When HfCl4 adsorbed on a full inhibitor layer of thiophene (bound by thiophene → C4H4S*; 2.5 per nm²) on bare ruthenium(0001) (A = 1.57 nm² per cell) is calculated with r2SCAN+rVV10, the d_min(Cl_molecule–Ru_surface) is 2.55 Å, the d(Hf_mol···S_inh), shortest is 2.75 Å, the Δz of the precursor's Hf from the undisturbed layer's top heavy atom, positive above it is 1.3 Å and the Bader charge of the adsorbate is -0.13 e.
When MoCl5 adsorbed on a full inhibitor layer of bis(dimethylamino)dimethylsilane (bound by SiMe2(NMe2)2 + H* → SiC4H12N* + C2H7N; 1.9 per nm²), less one molecule per cell, on disordered RuO₂ adlayer on Ru(0001) with surface OH coverage of 3.8 per nm² (model of native RuOx on Ru) (A = 1.57 nm² per cell) is calculated with r2SCAN+rVV10 (remark: its electronic state is in doubt; one patch of a glass that a learned potential made), the d_min(Cl_molecule–Ru_surface) is 2.45 Å, the d_min(Mo_molecule–O_surface) is 1.89 Å, the Δz of the precursor's Mo from the undisturbed layer's top heavy atom, positive above it is -1.0 Å and the Bader charge of the adsorbate is -0.50 e.